According to DFT-r2SCAN, K₃Mg₂H₇ in I4/mmm has a mean Bader charge (K) of 0.78 e, a mean Bader charge (Mg) of 1.65 e and a mean Bader charge (H) of -0.81 e.
According to DFT-r2SCAN, cerium oxytelluride in I4/mmm has a mean Bader charge (Ce) of 1.98 e, a mean Bader charge (O) of -1.34 e and a mean Bader charge (Te) of -1.30 e.